DFT results

compound  space group  functional  calculated minimum direct energy gap [eV]
Li5InO4  P2/m, monoclinic  MS-PBEl  3.757